With HSE06-D3(BJ) on r2SCAN+rVV10 geometries, we obtain for one H2 molecule on free-standing monolayer 1H-MoS2 with a hole of one ring (three Mo and three S columns) (remark: r2SCAN+rVV10 missed its lab check on the few such cases measured; the empty sheet may be in a higher spin state; one such state, which may not be the lowest) an energy with respect to the free gas in the chemisorbed configuration of -0.91 eV.